First-principles data

strained cells' levels (r2SCAN, without spin-orbit coupling) gives monoclinic CuAlTeSe (Cc) a holes' deformation potential of 1.1 eV.